Calculated properties

Rb4Al3InBi4H4 in P3m1 by HSE06 hybrid DFT => mean atomic volume 29.1 Å3/atom
Pt₂Ag₃(101) surface in I4/mmm, d_slab = 8.3 Å by WC => work function φ 4.79 eV
Mg2WPd9 in P4/mmm by rVV10 => DOS near EF (about ±0.4 eV) 0.693 states/eV per atom
TaNb₂Fe₈Al in P3m1, Fe-site Co (Co_Fe) (site 2 of 4), 1/24 substitution by DFT (PBEsol) (remark: doubtful) => DOS near EF (about ±0.4 eV) 1.185 states/eV per atom, DOS spin polarization near EF -0.93 %, net μ_spin per cell 12.36 μB, maximum local spin moment 1.111 μB
OsRh₄ in C2/m by DFT-LDA => DOS near EF (about ±0.4 eV) 1.134 states/eV per atom
Pb₃CdSeTe₃(010) surface in Cm, d_slab = 11.0 Å by HSE06 hybrid DFT => γ_surf 0.31 J m-2
CdHgS₂ in Pna2₁, Hg-site Cu (Cu_Hg), 1/8 substitution by rev-vdW-DF2 => theoretical energy of the lowest unoccupied state relative to the highest occupied state 0.000 eV
lithium indium pyrophosphate in P2₁, Li-site Na (Na_Li), 1/6 substitution by HSE06 hybrid DFT => a-axis length 4.954 Å, unit cell dimension b 7.111 Å, c-axis lattice parameter 8.521 Å, average distance from the dopant site to its 4 nearest neighbors 2.309 Å, change in average atomic volume 0.615 %
HfRhCuAl in F-43m, (110) surface, 4.4 Å film by DFT (PBEsol) => DOS near EF (about ±0.2 eV) 1.052 states/eV per atom
zinc-blende indium monoantimonide in F-43m by TASK => theoretical maximum gap around the Fermi energy 0.265 eV, theoretical energy of the lowest unoccupied state relative to the highest occupied state 0.265 eV; vs expt.: band gap = 0.17 eV (sphalerite, 300 K, direct)
BiAlO₃, (001) surface slab, roughly 10 angstroms thick, using the ordered phase's crystallographic axes by HISS+SOC => E_vac − E_CBM 3.96 eV
MnAu₂Al in P6₃/mmc by OFR2 => DOS near EF (about ±0.4 eV) 0.324 states/eV per atom, DOS spin polarization near EF -17.29 %, maximum local spin moment 4.137 μB
titanium trisulphide in P2₁/m, Ti-site Sc (Sc_Ti), 1/8 substitution by r2SCAN+D3(BJ) => substitutional energy -0.06 eV
B-ditantalum pentoxide, neutral interstitial H atom (Hᵢ), supercell of 28 atoms, under tantalum-rich conditions by DFT (PBEsol) => ΔEf 0.79 eV
Zr₆AuAg in I4/mmm by EAM (force field) => Voigt–Reuss–Hill shear modulus 26.78 GPa, E_Hill 73.81 GPa, C11 118.7 GPa, C12 88.84 GPa, C13 94.92 GPa, C33 115.3 GPa
Ag₇Al in Pmmm by r2SCAN meta-GGA => a-axis length 2.922 Å, unit cell dimension b 5.850 Å, c-axis lattice parameter 7.960 Å
W₄Mo₂C₃ in Cm, neutral Mo on the W site (Mo_W) (site 3 of 3), 27 atoms per supercell by r2SCAN+SOC => DOS near EF (about ±0.4 eV) 0.555 states/eV per atom
In₄AlPSb₄(100) surface in Imm2, d_slab = 4.4 Å by DFT (PBEsol) => IP 5.02 eV
TiFePt₂ in P4/mmm, neutral Pt-site vacancy (V_Pt), 32 atoms per supercell by r2SCAN meta-GGA (remark: doubtful) => average nearest-neighbor outward relaxation at the defect site -0.038 Å, maximum host-atom displacement 0.081 Å
Y₂Ir₃NiAl₄ in P-4m2, neutral Ni self-interstitial (Niᵢ), 30-atom supercell, referenced to the pure elements by r2SCAN+rVV10 (remark: doubtful: it includes the strain energy of another functional's geometry) => ΔEf 1.00 eV
V₆Ga₂C, (101) surface slab, ~9 Å thick, indexed on the ordered crystal's axes, outermost V replaced by Nb by GAM => theoretical bandgap 0.00 eV
SrScP in P4/nmm by r2SCAN+SOC => DOS near EF (about ±0.2 eV) 0.709 states/eV per atom
Cd₃Hg₃Zn₂Se₈ in Cmm2, Se-site Sb (Sb_Se) (next to 2 Cd, 1 Hg and 1 Zn), 1/16 substitution by r2SCAN meta-GGA => substitutional energy 2.08 eV
Mn₂SSe₂ in R-3m by DFT-LDA => softest optical mode frequency at q = 0 (negative if unstable) 78.14 cm-1